Calculated properties

When BaLaO in P4/nmm is calculated with r²SCAN, the elongation of the equilibrium shape is 1, the flatness of the equilibrium shape is 1.183, the share of the equilibrium shape on its main form of face is 50 %, the mean surface energy of the equilibrium shape is 0.44 J/m², the formation energy of a 5 nm particle is -1.885 eV per atom and the sphericity of the equilibrium shape is 0.93. We ran r²SCAN on ZnBeO2 in I-42d and found that its elongation of the equilibrium shape is 1, its flatness of the equilibrium shape is 1.043, its share of the equilibrium shape on its main form of face is 65 %, its mean surface energy of the equilibrium shape is 1.31 J/m², its formation energy of a 5 nm particle is -2.167 eV per atom and its sphericity of the equilibrium shape is 0.90. We ran r²SCAN+rVV10 on Sr₂Mn₂O₅ in Pbam and found that its elongation of the equilibrium shape is 1.01, its flatness of the equilibrium shape is 1.06, its share of the equilibrium shape on its main form of face is 23 %, its mean surface energy of the equilibrium shape is 1.45 J/m², its formation energy of a 5 nm particle is -2.565 eV per atom and its sphericity of the equilibrium shape is 0.96. We ran r²SCAN+rVV10 on CaBi2 in C2/m and found that its elongation of the equilibrium shape is 1.42, its flatness of the equilibrium shape is 1.057, its share of the equilibrium shape on its main form of face is 33 %, its mean surface energy of the equilibrium shape is 0.43 J/m², its formation energy of a 5 nm particle is -0.401 eV per atom and its sphericity of the equilibrium shape is 0.88. When U2Mo in Fmmm is calculated with r²SCAN, the elongation of the equilibrium shape is 1.02, the flatness of the equilibrium shape is 1.08, the share of the equilibrium shape on its main form of face is 39 %, the mean surface energy of the equilibrium shape is 1.82 J/m², the formation energy of a 5 nm particle is 0.357 eV per atom and the sphericity of the equilibrium shape is 0.95. We ran r²SCAN on Fe₄Ir in I4/m and found that its elongation of the equilibrium shape is 1, its flatness of the equilibrium shape is 1, its mean surface energy of the equilibrium shape is 2.613 J/m², its formation energy of a 5 nm particle is 0.117 eV per atom and its sphericity of the equilibrium shape is 0.97. When Ca₂Pt₂Ga in C2/c is calculated with r²SCAN+rVV10, the elongation of the equilibrium shape is 1.08, the flatness of the equilibrium shape is 1.032, the share of the equilibrium shape on its main form of face is 16 %, the mean surface energy of the equilibrium shape is 1.24 J/m², the formation energy of a 5 nm particle is -0.833 eV per atom and the sphericity of the equilibrium shape is 0.96. We ran r²SCAN+D4 on Nb₃Te₄S₂ in C2/m and found that its elongation of the equilibrium shape is 1.09, its flatness of the equilibrium shape is 3.2, its share of the equilibrium shape on its main form of face is 57 %, its mean surface energy of the equilibrium shape is 0.31 J/m², its formation energy of a 5 nm particle is -0.687 eV per atom and its sphericity of the equilibrium shape is 0.72. When lacunar spinel GaMo₄Se₈ is calculated with r²SCAN, the elongation of the equilibrium shape is 1, the flatness of the equilibrium shape is 1, the share of the equilibrium shape on its main form of face is 100 %, the mean surface energy of the equilibrium shape is 0.38 J/m², the formation energy of a 5 nm particle is -0.627 eV per atom and the sphericity of the equilibrium shape is 0.806. We ran r²SCAN on hexagonal zirconium monoxide and found that its elongation of the equilibrium shape is 1, its flatness of the equilibrium shape is 1.13, its share of the equilibrium shape on its main form of face is 58 %, its mean surface energy of the equilibrium shape is 1.719 J/m², its formation energy of a 5 nm particle is -2.727 eV per atom and its sphericity of the equilibrium shape is 0.93. We ran r²SCAN+rVV10 on Na₄Ge₂Te₅ in P1̄ and found that its elongation of the equilibrium shape is 1.1, its flatness of the equilibrium shape is 1.174, its share of the equilibrium shape on its main form of face is 19 %, its mean surface energy of the equilibrium shape is 0.33 J/m², its formation energy of a 5 nm particle is -0.620 eV per atom and its sphericity of the equilibrium shape is 0.91. We ran r²SCAN on CrB-type ZrAl and found that its elongation of the equilibrium shape is 1.09, its flatness of the equilibrium shape is 1, its share of the equilibrium shape on its main form of face is 40.3 %, its mean surface energy of the equilibrium shape is 1.84 J/m², its formation energy of a 5 nm particle is -0.236 eV per atom and its sphericity of the equilibrium shape is 0.96. When Th₅GeSe₄ in Immm is calculated with r²SCAN+rVV10, the elongation of the equilibrium shape is 1.02, the flatness of the equilibrium shape is 1.005, the mean surface energy of the equilibrium shape is 0.92 J/m², the formation energy of a 5 nm particle is -1.389 eV per atom and the sphericity of the equilibrium shape is 0.82. When ordered Mg₀.₂₅Hg₀.₂₅Cd₀.₅Te in I4̄ is calculated with r²SCAN+rVV10, the elongation of the equilibrium shape is 1, the flatness of the equilibrium shape is 1.13, the share of the equilibrium shape on its main form of face is 53 %, the mean surface energy of the equilibrium shape is 0.36 J/m², the formation energy of a 5 nm particle is -0.446 eV per atom and the sphericity of the equilibrium shape is 0.91. We ran r²SCAN+rVV10 on ordered In₀.₈₇₅Ga₀.₁₂₅P in F4̄3m and found that its elongation of the equilibrium shape is 1, its flatness of the equilibrium shape is 1, its mean surface energy of the equilibrium shape is 0.86 J/m², its formation energy of a 5 nm particle is -0.182 eV per atom and its sphericity of the equilibrium shape is 0.924. We ran r²SCAN on ilmenite-type NiMnO₃ in R3̄ and found that its elongation of the equilibrium shape is 1, its flatness of the equilibrium shape is 1.56, its share of the equilibrium shape on its main form of face is 42 %, its mean surface energy of the equilibrium shape is 1.397 J/m², its formation energy of a 5 nm particle is -1.638 eV per atom and its sphericity of the equilibrium shape is 0.91. When Cu₃Nb₂O₈ in P1̄ is calculated with r²SCAN, the elongation of the equilibrium shape is 1.14, the flatness of the equilibrium shape is 1.34, the share of the equilibrium shape on its main form of face is 13 %, the mean surface energy of the equilibrium shape is 0.882 J/m², the formation energy of a 5 nm particle is -1.800 eV per atom and the sphericity of the equilibrium shape is 0.91. When Zr₂Sn in I4/mmm is calculated with r²SCAN, the elongation of the equilibrium shape is 1, the flatness of the equilibrium shape is 1.06, the mean surface energy of the equilibrium shape is 1.41 J/m², the formation energy of a 5 nm particle is -0.264 eV per atom and the sphericity of the equilibrium shape is 0.91. When Zr₄N in Cmce is calculated with r²SCAN, the elongation of the equilibrium shape is 1.04, the flatness of the equilibrium shape is 1.09, the share of the equilibrium shape on its main form of face is 36.4 %, the mean surface energy of the equilibrium shape is 1.92 J/m², the formation energy of a 5 nm particle is -0.536 eV per atom and the sphericity of the equilibrium shape is 0.96. We ran r²SCAN+rVV10 on Na₃GeTe₃ in P2₁/c and found that its elongation of the equilibrium shape is 1.06, its flatness of the equilibrium shape is 1.077, its share of the equilibrium shape on its main form of face is 31 %, its mean surface energy of the equilibrium shape is 0.30 J/m², its formation energy of a 5 nm particle is -0.700 eV per atom and its sphericity of the equilibrium shape is 0.91. We ran r²SCAN+rVV10 on Ti₃Nb₂Ge₃ in P6₃/mcm and found that its elongation of the equilibrium shape is 1, its flatness of the equilibrium shape is 1.16, its share of the equilibrium shape on its main form of face is 32 %, its mean surface energy of the equilibrium shape is 2.27 J/m², its formation energy of a 5 nm particle is -0.370 eV per atom and its sphericity of the equilibrium shape is 0.97. When Na₂W₃O₉ in P3̄m1 is calculated with r²SCAN, the elongation of the equilibrium shape is 1.08, the flatness of the equilibrium shape is 1, the share of the equilibrium shape on its main form of face is 32 %, the mean surface energy of the equilibrium shape is 1.204 J/m², the formation energy of a 5 nm particle is -2.215 eV per atom and the sphericity of the equilibrium shape is 0.95. When NbNi in R3̄m is calculated with r²SCAN, the elongation of the equilibrium shape is 1, the flatness of the equilibrium shape is 1.06, the share of the equilibrium shape on its main form of face is 27 %, the mean surface energy of the equilibrium shape is 2.56 J/m², the formation energy of a 5 nm particle is 0.068 eV per atom and the sphericity of the equilibrium shape is 0.98. We ran r²SCAN on double perovskite Sr₂ZnUO₆ and found that its elongation of the equilibrium shape is 1.096, its flatness of the equilibrium shape is 1, its share of the equilibrium shape on its main form of face is 25 %, its mean surface energy of the equilibrium shape is 0.90 J/m², its formation energy of a 5 nm particle is -2.913 eV per atom and its sphericity of the equilibrium shape is 0.93.